Calculated properties

| Crystal | Space group | System | Theory | Remark | Result |
|---|---|---|---|---|---|
| rock-salt PbSe | Fm3̄m, no. 225 | carbon dopant on a lead site | r2SCAN+rVV10 | a lower state may be missing | number of unpaired electrons per defect of charge +1 1; μ_C in the PAW sphere at defect charge state q = +1 0.34 Bohr magnetons |
| bare (010) β-Ga₂O₃ | - | surface Ga atom (bonded to 3 O, and to Cl of the adsorbate; 0.1 Å above the adsorbate-free surface's top heavy atom; Ga-O 1.77 to 1.91 Å, Ga-adsorbate Cl 2.31 Å; one of 2 alike) beside reacted HfCl4 (split into Cl3Hf (on Ga and O) and Cl (on Ga)), at a coverage of 0.73/nm² | HSE06 ΔSCF on r2SCAN+rVV10 geometries | its lab check passed, but had no case like this; the surface is metastable, as it has a lower form; other products may be lower | Ga 2p3/2 binding energy shift relative to the substrate peak 0.11 eV |
| ZrSi₂ | Cmcm, no. 63 | randomly distributed N interstitials, 5.9 defects per 100 lattice sites | r2SCAN on PBEsol geometries | the interstitials may not be on their most stable site | DOS at EF 0.24 states/(eV atom) |
| argutite (GeO₂) | - | gold dopant on a germanium site, charge 0, spin 1/2, about C2h symmetry, nucleus: O with 2 Ge at 1.82 to 1.84 Å and 1 Au at 2.10 Å, 2.1 Å from the atom with the most spin, mean of 2 alike | PBEsol on HSE06 geometries | - | isotropic part of the ¹⁷O hyperfine tensor -83.6 MHz; anisotropic ¹⁷O hyperfine coupling constant b (A∥ = a + 2b) -31.0 MHz; eQV_zz/h at the ¹⁷O nucleus 8.42 MHz; N↑ − N↓ in the atom's Voronoi cell 0.188 electrons |
| HfO₂/SiO₂/Si(110) | - | Si dangling bond (backed by three Si, a centre of the Pb family) near the interface, 0.8 Å into the Si from interface 4, the lower (110) face of Si against SiO2, total charge 0, reaction: Si• + H2 → Si-H + H | r2SCAN+rVV10 + transition-state theory with a kT/h prefactor | one path at one site in one model; the released atom ends up bonded, not free; the same calculation in HSE06 missed its lab check | log10 of the ZPE-corrected forward rate constant in s⁻¹ at 125 °C 7.2; log10 of the ZPE-corrected forward rate constant in s⁻¹ at 400 °C 9.8; log10 of the ZPE-corrected reverse rate constant in s⁻¹ at 125 °C 8.0; log10 of the ZPE-corrected reverse rate constant in s⁻¹ at 400 °C 10.2 |
| a shorted capacitor of tetragonal (P4mm) KNbO3 (001) between Ir(001) electrodes | - | 16 cation planes thick, ending in NbO2 below and KO above, fcc Ir strained to fit the film, abrupt single-domain model, polarized toward the top interface | r2SCAN+rVV10 | not checked against measurements; a band edge is near the Fermi level in r2SCAN+rVV10, so carriers may spill into the film | out-of-plane polarization of the mid-film structure, evaluated at zero field 34.8 μC/cm2 |
| amorphous SiO2 | - | one NH3 molecule, at one cell's bottleneck, in a ring of 11 Si and 11 O atoms, centred 2.2 Å from the nearest atom of the undisturbed glass, closest contact H to O 2.10 Å | r2SCAN+rVV10 | a learned potential made the glass; a lower path may be missing | diffusion jump length λ 3.8 Å; largest net host-atom displacement for the hop across the barrier 0.3 Å; energy barrier for that single jump from its higher-energy side at coarser settings 0.60 eV; energy barrier for that single jump from its lower-energy side at coarser settings 1.01 eV |
| six-coordinated surface site of GaF₃(011̄2) | - | ligand transfer F* + SiHCl(CH3)2 → Cl* + SiHF(CH3)2, which hands Cl to a top Ga atom (originally bonded to 6 F), A = 2.01 nm² per surface cell | transition-state theory on ωB97M-V//r2SCAN+rVV10 | r2SCAN+rVV10 missed its lab check on barriers; a lower path may exist | log10 of the rate of passing over the activation barrier in s⁻¹ per available site, gas reactant at 1 Torr, 150 °C 2.6; log10 of the rate of passing over the activation barrier in s⁻¹ per available site, gas reactant at 1 Torr, 250 °C 2.2; log10 of the rate of passing over the activation barrier in s⁻¹ per available site, gas reactant at 1 Torr, 350 °C 1.9; log10(k/s⁻¹) from the adsorbed state at 150 °C 2.7; log10(k/s⁻¹) from the adsorbed state at 250 °C 4.6; log10(k/s⁻¹) from the adsorbed state at 350 °C 5.9 |